MgFe(CN)4 (Cmmm), no spin | DFT (r2SCAN) | formation energy: 0.07 eV/atom
K3U4O13 (Cmcm) | r2SCAN+U | density: 6.97 g/cm³ | energy above competing phases: 124 meV/atom